Calculations on the AsGeNi2 (20-21) surface (space group P-6m2) (treated as non-magnetic) with DFT-LDA yield a surface energy γ of 1.44 J m⁻². Calculations on the O3RbW (310) surface (space group Pm-3m) with r2SCAN meta-GGA yield a surface energy γ of 0.92 J m⁻². With r2SCAN meta-GGA, we obtain for the BaIn4O7 (111) surface (space group Cmcm) a surface energy γ of 0.88 J m⁻². Calculations on the Ag2GeMgS4 (101) surface (space group I-4) with r2SCAN meta-GGA yield a surface energy γ of 0.46 J m⁻². Calculations on the (301) surface of La2Th2Ge3 (space group I213) with r2SCAN meta-GGA yield a surface energy γ of 1.12 J m⁻². Calculations on the CGa3Ta2Zr3 (001) surface (space group P4/mmm) with r2SCAN meta-GGA yield a surface energy γ of 1.53 J m⁻². With r2SCAN meta-GGA, we obtain for the (201) surface of Ta2O5 (space group Pnma) a surface energy γ of 0.77 J m⁻². Calculations on the InP3PtSi4 (010) surface (space group P1) with DFT (PBEsol) yield a surface energy γ of 0.86 J m⁻². With r2SCAN meta-GGA, we obtain for the GeO3Tl2 (110) surface (space group C2/c) a surface energy γ of 0.21 J m⁻². Calculations on the ZrSi2-type hafnium disilicide (010) surface with r2SCAN meta-GGA yield a surface energy γ of 1.83 J m⁻². With r2SCAN meta-GGA, we obtain for the B36Ni37 (001) surface (space group C2) (treated as non-magnetic) a surface energy γ of 1.59 J m⁻². With r2SCAN+rVV10, we obtain for the PdTe3 (02-21) surface (space group P-3m1) a surface energy γ of 0.47 J m⁻².